Calculated properties

Crystal  Functional  ZPL [eV]  Huang–Rhys vibronic coupling parameter S  Radiative time constant τ$_R$ [ns]
OV⁰ in 3C-SiC  Ours   (r²SCAN)  1.457  1.96  20.4